amorphous InGaZnO4, O atom (of a hydroxyl; neighbours Ga at 1.95 Å (which has 4 O), Ga at 2.07 Å (5 O), In at 2.53 Å (6 O); H at 0.981 Å; 0.98 Å from the defect) at interstitial H (charge -1; as a hydroxyl; nearest metals Ga at 2.5 Å, Ga at 2.5 Å, Zn at 2.6 Å, Zn at 3.0 Å and In at 3.3 Å)
functional: LAK ΔSCF on r2SCAN geometries
remark: a learned potential made the glass; it may ionize in a larger cell; metals trap two of the electrons, and in HSE06 such forms are almost never as stable as charge +1; includes a lasting rearrangement of the glass; without the cell's charged background, about 0.2 eV higher per unit of positive charge
core-level O 1s binding-energy shift (relative to its element's mean in the defect-free film): 1.65 eV